DFT results

RPA@r2SCAN run on Zr4PdAu [I422] finished: ΔHf = -0.42 eV per atom